1. D022 VPd3 (I4/mmm), Li replacing Pd (Li_{Pd}) (site 2 of 2), 1 in 24: DFT (PBEsol) electronic density of states near the Fermi level (within about 0.4 eV) 0.868 states/eV per atom, degree of spin polarisation around EF 15.07 %, maximum local spin moment 0.382 μB
2. Ti6ZnGa (Pm-3), Al substituting for Ga, 1 in 4: DFT (PBEsol) electronic density of states near the Fermi level (within about 0.4 eV) 1.142 states/eV per atom